Simulation summary

* a-InGaZnO (In:Ga:Zn = 5:1:6) with one O atom replaced by N, at an O site originally bonded to Zn at 1.97 Å, In at 2.05 Å, In at 2.12 Å, Zn at 2.33 Å, Fermi level at the conduction band minimum, against ½N2 and ½O2: HISS (remark: a learned potential made the glass; not checked against measurements, and a related check on crystals missed; a single hole may be bound too weakly; one site in one model) formation energy in charge state 0 4.65 eV
* Si4O5N2 (amorphous), one CO2 molecule, at one cell's bottleneck, in a ring of 6 Si, 3 N and 3 O atoms, centred 1.77 Å from the nearest atom of the undisturbed glass, closest contact C to O 2.40 Å: r2SCAN+rVV10 (remark: a learned potential made the glass; for the intact gas, which may also react with the glass) jump distance 2.1 Å, maximum displacement of any glass atom between the initial and final states of the hop 0.2 Å, E_TS − E(shallower site) for that single hop at coarser settings 0.18 eV, E_m of that single hop from its lower-energy site (coarser settings) 0.35 eV
* wurtzite AlN (P6_3mc), aluminum-site lead: DFT (r2SCAN) number of unpaired electrons in the +1 charge state 0.0, number of unpaired electrons in the 0 charge state 1, number of unpaired electrons in the -1 charge state 0.0, on-site magnetic moment of Pb in the 0 charge state, integrated over the PAW sphere 0.15 μB
* Cl at an interstitial site in amorphous In-Zn oxide (In:Zn = 1:2 at. ratio), at a site where it rests at charge -1 as a chloride ion, with Cl bonded to Zn at 2.26 Å, Zn at 2.63 Å, Zn at 2.83 Å, In at 2.87 Å, Fermi level at the conduction band minimum, against ½Cl2: HSE06 (relaxed in HSE06) (remark: a learned potential made the glass; not checked against measurements; one site in one model) formation energy in charge state -1 -0.41 eV
* near-interface oxygen vacancy in a-Al2O3/a-InGaZn4O7, 1.0 Å into the amorphous InGaZn4O7 from interface 1: DFT (r2SCAN) (remark: one site in one model; one charge is only metastable; the glass itself may hold the carrier; a lower structure may be missing; the same calculation in HSE06 missed its lab check) ε(+2/+1) − E_VBM, a-InGaZn4O7 2.24 eV, ε(+2/0) − E_VBM, a-InGaZn4O7 1.68 eV
* C2H4* + O* → CH2CH* + OH* step on the (10-15) surface of Ru: r2SCAN+rVV10//rev-vdW-DF2 (remark: the same calculation in rev-vdW-DF2 missed its lab check) ΔE‡ from the separately adsorbed reactants 1.78 eV
* Ti(CH3CH(CH3)O)3(CH3C(CH3)O) adsorbed on Al-terminated γ-TiAl(110): rev-vdW-DF2 r_max(C–O), adsorbate-internal bonds 1.50 Å
* clean m-HfO2(-111), Cl atom (bonded to Zr, and to 2 Hf of the surface) of intact adsorbed ZrCl4, coverage 0.76 per nm²: HSE06 ΔSCF on r2SCAN+rVV10 geometries (remark: not checked against measurements; partly dissociated, with a bond stretched by over 18%) Cl 2p3/2 BE shift (reference: Cl attached to Zr in ZrCl4 vapor) -2.26 eV
* hydrogen interstitial in a-InGaZnO4, 168-atom sample no. 1, Fermi level at the conduction band minimum, against ½H2: HSE06 (relaxed in HSE06) (remark: a learned potential made the glass; not checked against measurements; includes a lasting rearrangement of the glass) energy of formation at the most favourable site as a hydroxyl group with two neighbouring trapped electrons (charge -1) -0.16 eV
* reaction ZrOBr(g) + e⁻ → ZrBr⁻(g) + O(g): PBE0-D3(BJ)//ωB97X-D3(BJ) (remark: not checked against measurements) thermochemical threshold at 0 K 6.65 eV
* reaction Pt(CH3)2(CO)2(g) → Pt(s) + 2 CO(g) + 2 CH3(g): r2SCAN+rVV10//rev-vdW-DF2 (remark: this method missed its lab check, putting depositions too far uphill) electronic energy of reaction 3.83 eV, Gibbs reaction energy at 200 °C, all gases at 1 bar each 1.52 eV, Gibbs reaction energy at 300 °C, all gases at 1 bar each 1.11 eV, Gibbs reaction energy at 400 °C, all gases at 1 bar each 0.70 eV
* indium zinc oxide (amorphous, 1 In per 3 Zn), Zn atom (bonded to 3 O; to 4 O without the defect; 1.63 Å from the defect) at an O vacancy (charge 0; the missing O was bonded to 2 In and 2 Zn; nearest metals Zn at 1.6 Å, Zn at 1.8 Å, In at 1.9 Å, In at 2.8 Å and Zn at 2.9 Å): DFT (r2SCAN) (remark: not checked against measurements; a learned potential made the glass; with the core hole its sign may differ) initial-state zinc 1s core-electron binding energy minus its mean value in the film without defects 1.06 eV, initial-state zinc 1s core-electron binding energy minus that of the same atom without the defect 0.81 eV
* an isolated pair of neutral Cl and K atoms, lowest electronic state found, head-on collision, by centre-of-mass energy: scalar-relativistic Hartree-Fock (remark: not checked against measurements) distance of closest approach at 1000 eV 0.4542 Å, distance of closest approach at 3000 eV 0.2931 Å
* shorted FeCAP made of (111)-oriented Pca21 Hf0.5Zr0.5O2 and Ru(0001) electrodes, 6 cation planes thick, ordered alloy, hcp Ru strained to fit the film, abrupt single-domain model, polarization counted from cubic fluorite, with 1/2 O removed and 1/2 N added for each outermost cation at its top interface, polarized toward the top interface: r2SCAN+rVV10 (remark: not checked against measurements) out-of-plane E-field in the film (negative if depolarizing) -1.1 MV/cm
* scission of chemisorbed CH3N into adsorbed CH2N and adsorbed H on CsCl-type RuSi(110) with Ru/Si termination: RPBE//rev-vdW-DF2 activation energy from the adsorbed reactant 0.98 eV
* transition state of the gas-phase silylation Ir(Me-amd)(CO)2 + SiH4 → Ir(SiH3)(CO)2 + HMe-amd, singlet path, step 1 of 2; HMe-amd: N,N'-dimethylacetamidine, Me-amd: N,N'-dimethylacetamidinate: ωB97X-D3(BJ) distance between the H and N atoms that become bonded in the reaction 2.53 Å, H-N Mayer bond order (bond formed by the reaction) 0.00